We ran the Boltzmann equation for a metal (on r²SCAN's electron-phonon coupling, with PBEsol's spin-orbit correction) on TaNb2B2 (P4/mbm) and found that its mean free path of electrons at 300 K in r2SCAN, with any correction for spin-orbit coupling is 16.7 nm, its phonon-limited resistivity at 300 K is 9.82 μΩ cm, its resistivity at 300 K of a square wire 8 nm wide in r2SCAN, with any correction for spin-orbit coupling is 19.4 μΩ cm, its Drude lifetime of the electrons at 300 K in r2SCAN, with any correction for spin-orbit coupling is 24.4 fs, its ratio of the highest to the lowest resistivity by direction in r2SCAN, with any correction for spin-orbit coupling is 1.87 and its phonon-limited resistivity at 300 K along the best direction in r2SCAN, with any correction for spin-orbit coupling is 6.78 μΩ cm. We ran phonons alone in r²SCAN, at 300 K on Ti₅Al₂C₃ MAX phase and found that its mean free path of electrons at 300 K in r2SCAN, with any correction for spin-orbit coupling is 12.2 nm and its phonon-limited resistivity at 300 K is 15.58 μΩ cm. We ran the Boltzmann equation for a metal (on r²SCAN's electron-phonon coupling, with PBEsol's spin-orbit correction) on tetragonal ThPdAl₃ (I4mm) and found that its mean free path of electrons at 300 K in r2SCAN, with any correction for spin-orbit coupling is 16.3 nm, its phonon-limited resistivity at 300 K is 14.44 μΩ cm, its resistivity at 300 K of a square wire 8 nm wide in r2SCAN, with any correction for spin-orbit coupling is 35.3 μΩ cm, its Drude lifetime of the electrons at 300 K in r2SCAN, with any correction for spin-orbit coupling is 21.2 fs, its ratio of the highest to the lowest resistivity by direction in r2SCAN, with any correction for spin-orbit coupling is 1.03 and its phonon-limited resistivity at 300 K along the best direction in r2SCAN, with any correction for spin-orbit coupling is 14.28 μΩ cm. We ran the Boltzmann equation for a metal (on r²SCAN's electron-phonon coupling, with PBEsol's spin-orbit correction) on mitrofanovite Pt3Te4 (R-3m) and found that its mean free path of electrons at 300 K in r2SCAN, with any correction for spin-orbit coupling is 10.1 nm, its phonon-limited resistivity at 300 K in r2SCAN, with any correction for spin-orbit coupling is 23.34 μΩ cm, its resistivity at 300 K of a square wire 8 nm wide in r2SCAN, with any correction for spin-orbit coupling is 35.6 μΩ cm, its Drude lifetime of the electrons at 300 K is 14.8 fs, its ratio of the highest to the lowest resistivity by direction in r2SCAN, with any correction for spin-orbit coupling is 3.73 and its phonon-limited resistivity at 300 K along the best direction in r2SCAN, with any correction for spin-orbit coupling is 17.64 μΩ cm. We ran the Boltzmann equation for a metal (on r²SCAN's electron-phonon coupling, with PBEsol's spin-orbit correction) on TaAlGe (Fdd2) and found that its mean free path of electrons at 300 K in r2SCAN, with any correction for spin-orbit coupling is 10.4 nm, its phonon-limited resistivity at 300 K is 18.98 μΩ cm, its resistivity at 300 K of a square wire 8 nm wide in r2SCAN, with any correction for spin-orbit coupling is 37.0 μΩ cm, its Drude lifetime of the electrons at 300 K in r2SCAN, with any correction for spin-orbit coupling is 13.5 fs, its ratio of the highest to the lowest resistivity by direction in r2SCAN, with any correction for spin-orbit coupling is 1.13 and its phonon-limited resistivity at 300 K along the best direction in r2SCAN, with any correction for spin-orbit coupling is 18.04 μΩ cm. We ran phonons alone in r²SCAN, at 300 K on orthorhombic Ti₃GeN (Cmcm) and found that its mean free path of electrons at 300 K in r2SCAN, with any correction for spin-orbit coupling is 5.7 nm and its phonon-limited resistivity at 300 K is 30.49 μΩ cm. We ran phonons alone in r²SCAN, at 300 K on orthorhombic Zr₄SiN₂ (Cmcm) and found that its mean free path of electrons at 300 K in r2SCAN, with any correction for spin-orbit coupling is 3.6 nm and its phonon-limited resistivity at 300 K in r2SCAN, with any correction for spin-orbit coupling is 67.60 μΩ cm. We ran the Boltzmann equation for a metal (on r²SCAN's electron-phonon coupling, with PBEsol's spin-orbit correction) on hexagonal TiTaNi₆ (P6̄m2) and found that its mean free path of electrons at 300 K in r2SCAN, with any correction for spin-orbit coupling is 9.4 nm, its phonon-limited resistivity at 300 K in r2SCAN, with any correction for spin-orbit coupling is 27.48 μΩ cm, its resistivity at 300 K of a square wire 8 nm wide in r2SCAN, with any correction for spin-orbit coupling is 25.9 μΩ cm, its Drude lifetime of the electrons at 300 K is 20.0 fs, its ratio of the highest to the lowest resistivity by direction in r2SCAN, with any correction for spin-orbit coupling is 2.41 and its phonon-limited resistivity at 300 K along the best direction in r2SCAN, with any correction for spin-orbit coupling is 16.77 μΩ cm. We ran phonons alone in r²SCAN, at 300 K on orthorhombic ScRhSi₂ (Pnma) and found that its mean free path of electrons at 300 K in r2SCAN, with any correction for spin-orbit coupling is 9.7 nm and its phonon-limited resistivity at 300 K is 41.25 μΩ cm. We ran phonons alone in r²SCAN, at 300 K on Sc8C3N (R-3m) and found that its mean free path of electrons at 300 K in r2SCAN, with any correction for spin-orbit coupling is 9.7 nm and its phonon-limited resistivity at 300 K in r2SCAN, with any correction for spin-orbit coupling is 30.00 μΩ cm. When tetragonal BaNb₇O₉ (P4/mmm) is calculated with phonons alone in r²SCAN, at 300 K, the mean free path of electrons at 300 K in r2SCAN, with any correction for spin-orbit coupling is 8.9 nm and the phonon-limited resistivity at 300 K is 35.45 μΩ cm. When trigonal Y₃P₂Te (P3̄m1) is calculated with the Boltzmann equation for a metal (on r²SCAN's electron-phonon coupling, with PBEsol's spin-orbit correction), the mean free path of electrons at 300 K in r2SCAN, with any correction for spin-orbit coupling is 16.3 nm, the phonon-limited resistivity at 300 K in r2SCAN, with any correction for spin-orbit coupling is 18.80 μΩ cm, the resistivity at 300 K of a square wire 8 nm wide in r2SCAN, with any correction for spin-orbit coupling is 37.2 μΩ cm, the Drude lifetime of the electrons at 300 K in r2SCAN, with any correction for spin-orbit coupling is 22.7 fs, the ratio of the highest to the lowest resistivity by direction in r2SCAN, with any correction for spin-orbit coupling is 4.48 and the phonon-limited resistivity at 300 K along the best direction in r2SCAN, with any correction for spin-orbit coupling is 13.93 μΩ cm. We ran phonons alone in r²SCAN, at 300 K on orthorhombic Y₃As₂S (Immm) and found that its mean free path of electrons at 300 K in r2SCAN, with any correction for spin-orbit coupling is 13.3 nm and its phonon-limited resistivity at 300 K in r2SCAN, with any correction for spin-orbit coupling is 16.73 μΩ cm. We ran the Boltzmann equation for a metal (on r²SCAN's electron-phonon coupling, with PBEsol's spin-orbit correction) on hexagonal Ta₂V₃Ge (P6₃/mmc) and found that its mean free path of electrons at 300 K in r2SCAN, with any correction for spin-orbit coupling is 1.2 nm, its phonon-limited resistivity at 300 K in r2SCAN, with any correction for spin-orbit coupling is 134.07 μΩ cm, its resistivity at 300 K of a square wire 8 nm wide in r2SCAN, with any correction for spin-orbit coupling is 109.8 μΩ cm, its Drude lifetime of the electrons at 300 K is 4.27 fs, its ratio of the highest to the lowest resistivity by direction in r2SCAN, with any correction for spin-orbit coupling is 1.56 and its phonon-limited resistivity at 300 K along the best direction in r2SCAN, with any correction for spin-orbit coupling is 101.86 μΩ cm. When trigonal Y₃GeS₂ (P3̄m1) is calculated with phonons alone in r²SCAN, at 300 K, the mean free path of electrons at 300 K in r2SCAN, with any correction for spin-orbit coupling is 6.3 nm and the phonon-limited resistivity at 300 K in r2SCAN, with any correction for spin-orbit coupling is 36.94 μΩ cm. When gamma-Nb₄N₃ (I4/mmm) is calculated with phonons alone in r²SCAN, at 300 K, the mean free path of electrons at 300 K in r2SCAN, with any correction for spin-orbit coupling is 3.4 nm and the phonon-limited resistivity at 300 K in r2SCAN, with any correction for spin-orbit coupling is 35.86 μΩ cm. When monoclinic Tm₂Sc₃S₆ (C2/m) is calculated with phonons alone in r²SCAN, at 300 K, the mean free path of electrons at 300 K in r2SCAN, with any correction for spin-orbit coupling is 6.0 nm and the phonon-limited resistivity at 300 K in r2SCAN, with any correction for spin-orbit coupling is 27.79 μΩ cm. When trigonal YHf₂N₃ (P3̄m1) is calculated with the Boltzmann equation for a metal (on r²SCAN's electron-phonon coupling, with PBEsol's spin-orbit correction), the mean free path of electrons at 300 K in r2SCAN, with any correction for spin-orbit coupling is 6.9 nm, the phonon-limited resistivity at 300 K is 15.62 μΩ cm, the resistivity at 300 K of a square wire 8 nm wide in r2SCAN, with any correction for spin-orbit coupling is 28.5 μΩ cm, the Drude lifetime of the electrons at 300 K in r2SCAN, with any correction for spin-orbit coupling is 6.8 fs, the ratio of the highest to the lowest resistivity by direction in r2SCAN, with any correction for spin-orbit coupling is 1.05 and the phonon-limited resistivity at 300 K along the best direction in r2SCAN, with any correction for spin-orbit coupling is 15.11 μΩ cm. When LaCu2Si2 (I4/mmm) is calculated with phonons alone in r²SCAN, at 300 K, the mean free path of electrons at 300 K in r2SCAN, with any correction for spin-orbit coupling is 12.6 nm and the phonon-limited resistivity at 300 K in r2SCAN, with any correction for spin-orbit coupling is 12.92 μΩ cm. When orthorhombic La₃As₂S (Immm) is calculated with phonons alone in r²SCAN, at 300 K, the mean free path of electrons at 300 K in r2SCAN, with any correction for spin-orbit coupling is 11.7 nm and the phonon-limited resistivity at 300 K is 21.83 μΩ cm. We ran the Boltzmann equation for a metal (on r²SCAN's electron-phonon coupling, with PBEsol's spin-orbit correction) on hexagonal LuMgAg (P6̄2m) and found that its mean free path of electrons at 300 K in r2SCAN, with any correction for spin-orbit coupling is 5.9 nm, its phonon-limited resistivity at 300 K in r2SCAN, with any correction for spin-orbit coupling is 26.60 μΩ cm, its resistivity at 300 K of a square wire 8 nm wide in r2SCAN, with any correction for spin-orbit coupling is 24.5 μΩ cm, its Drude lifetime of the electrons at 300 K is 9.4 fs, its ratio of the highest to the lowest resistivity by direction in r2SCAN, with any correction for spin-orbit coupling is 1.77 and its phonon-limited resistivity at 300 K along the best direction in r2SCAN, with any correction for spin-orbit coupling is 18.89 μΩ cm. We ran the Boltzmann equation for a metal (on r²SCAN's electron-phonon coupling, with PBEsol's spin-orbit correction) on hexagonal GaHf₃N₂ (P6₃/mmc) and found that its mean free path of electrons at 300 K in r2SCAN, with any correction for spin-orbit coupling is 3.7 nm, its phonon-limited resistivity at 300 K in r2SCAN, with any correction for spin-orbit coupling is 60.66 μΩ cm, its resistivity at 300 K of a square wire 8 nm wide in r2SCAN, with any correction for spin-orbit coupling is 75.7 μΩ cm, its Drude lifetime of the electrons at 300 K in r2SCAN, with any correction for spin-orbit coupling is 8.9 fs, its ratio of the highest to the lowest resistivity by direction in r2SCAN, with any correction for spin-orbit coupling is 1.10 and its phonon-limited resistivity at 300 K along the best direction in r2SCAN, with any correction for spin-orbit coupling is 58.80 μΩ cm. We ran the Boltzmann equation for a metal (on r²SCAN's electron-phonon coupling, with PBEsol's spin-orbit correction) on orthorhombic TiTa₆Mo₅ (Cmmm) and found that its mean free path of electrons at 300 K in r2SCAN, with any correction for spin-orbit coupling is 4.9 nm, its phonon-limited resistivity at 300 K in r2SCAN, with any correction for spin-orbit coupling is 22.15 μΩ cm, its resistivity at 300 K of a square wire 8 nm wide in r2SCAN, with any correction for spin-orbit coupling is 21.9 μΩ cm, its Drude lifetime of the electrons at 300 K in r2SCAN, with any correction for spin-orbit coupling is 8.5 fs, its ratio of the highest to the lowest resistivity by direction in r2SCAN, with any correction for spin-orbit coupling is 2.01 and its phonon-limited resistivity at 300 K along the best direction in r2SCAN, with any correction for spin-orbit coupling is 15.69 μΩ cm. We ran the Boltzmann equation for a metal (on r²SCAN's electron-phonon coupling, with PBEsol's spin-orbit correction) on tetragonal YAuIn₂ (I4/mmm) and found that its mean free path of electrons at 300 K in r2SCAN, with any correction for spin-orbit coupling is 9.0 nm, its phonon-limited resistivity at 300 K in r2SCAN, with any correction for spin-orbit coupling is 20.43 μΩ cm, its resistivity at 300 K of a square wire 8 nm wide in r2SCAN, with any correction for spin-orbit coupling is 34.3 μΩ cm, its Drude lifetime of the electrons at 300 K in r2SCAN, with any correction for spin-orbit coupling is 9.9 fs, its ratio of the highest to the lowest resistivity by direction is 1.90 and its phonon-limited resistivity at 300 K along the best direction is 17.21 μΩ cm.